SevenNet-l3i5+D3(BJ) (machine-learned potential) predicts that tungsten disulphide (WS2) (P6_3/mmc) has a VRH shear modulus G of 28.60 GPa, a Young's modulus E in the Hill approximation of 73.45 GPa, an elastic constant C11 of 205.0 GPa, an elastic constant C12 of 92.07 GPa, an elastic constant C13 of 10.97 GPa and an elastic constant C33 of 43.80 GPa. In the lab, WS2 (P63/mmc) shows a Young's modulus of 302.4 GPa (monolayer). DFT-PBE gives InCu2ScO4 (P-3m1) a VRH shear modulus G of 40.63 GPa, a Young's modulus E in the Hill approximation of 110.2 GPa, an elastic constant C11 of 181.3 GPa, an elastic constant C12 of 67.07 GPa and an elastic constant C13 of 94.72 GPa. Tersoff (force field) predicts that ordered Si0.5Ge0.5 (Pmma) has a VRH shear modulus G of 55.81 GPa, a Young's modulus E in the Hill approximation of 137.7 GPa, a polycrystalline Poisson's ratio ν (Hill average) of 0.234, an estimated Vickers hardness (empirical correlation) of 8.428 GPa, a vL (polycrystal) of 6.394 km s⁻¹ and a transverse wave speed cT in a polycrystalline solid of 3.768 km s⁻¹. PET-OMat-S (machine-learned potential) gives AlCr4S8 (F-43m) a VRH shear modulus G of 52.37 GPa, a Young's modulus E in the Hill approximation of 127.7 GPa, an elastic constant C11 of 135.9 GPa, an elastic constant C12 of 45.61 GPa, an elastic constant C44 of 57.83 GPa and a polycrystalline Poisson's ratio ν (Hill average) of 0.219. DFT-r2SCAN gives cubic double perovskite barium yttrium tantalate a VRH shear modulus G of 87.65 GPa, a Young's modulus E in the Hill approximation of 220.4 GPa, an elastic constant C11 of 302.7 GPa, an elastic constant C12 of 75.63 GPa and an elastic constant C44 of 73.66 GPa. PET-OMat-S+D3(BJ) (machine-learned potential) gives PbMgCl2Br2 (Cm) a VRH shear modulus G of 9.76 GPa and a Young's modulus E in the Hill approximation of 24.88 GPa. PET-OMat-S (machine-learned potential) predicts that SnCo3Nb3GeSi2 (Pm) has a VRH shear modulus G of 53.67 GPa, a Young's modulus E in the Hill approximation of 144.2 GPa, a polycrystalline Poisson's ratio ν (Hill average) of 0.344, a vL (polycrystal) of 5.514 km s⁻¹, a transverse wave speed cT in a polycrystalline solid of 2.692 km s⁻¹ and a θD from elastic constants of 359.1 K. MACE-MPA-0 (machine-learned potential) predicts that LaSi2TaO8 (I-4m2) has a VRH shear modulus G of 68.92 GPa, a Young's modulus E in the Hill approximation of 183.2 GPa, an elastic constant C11 of 314.2 GPa, an elastic constant C12 of 57.01 GPa, an elastic constant C13 of 123.6 GPa and an elastic constant C33 of 414.5 GPa. PET-OMAD-S (machine-learned potential) predicts that VW4 (Fmmm) has a VRH shear modulus G of 107.4 GPa and a Young's modulus E in the Hill approximation of 284.5 GPa. MACE-MPA-0 (machine-learned potential) gives Pb2SrBaO6 (P4/mmm) a VRH shear modulus G of 52.41 GPa, a Young's modulus E in the Hill approximation of 134.9 GPa, an elastic constant C11 of 206.6 GPa, an elastic constant C12 of 55.86 GPa, an elastic constant C13 of 54.31 GPa and an elastic constant C33 of 209.1 GPa. PET-OMat-S (machine-learned potential) predicts that CoCu (R-3m) has a VRH shear modulus G of 70.31 GPa, a Young's modulus E in the Hill approximation of 185.2 GPa, a total energy with respect to the P-6m2 structure of -12.72 meV per atom, a polycrystalline Poisson's ratio ν (Hill average) of 0.317, a vL (polycrystal) of 5.405 km s⁻¹ and a transverse wave speed cT in a polycrystalline solid of 2.796 km s⁻¹. PET-OMat-S (machine-learned potential) gives Ga2InAs2Sb (Imm2) a VRH shear modulus G of 27.94 GPa, a Young's modulus E in the Hill approximation of 70.53 GPa, a polycrystalline Poisson's ratio ν (Hill average) of 0.262, an estimated Vickers hardness (empirical correlation) of 4.219 GPa, a vL (polycrystal) of 4.060 km s⁻¹ and a transverse wave speed cT in a polycrystalline solid of 2.305 km s⁻¹.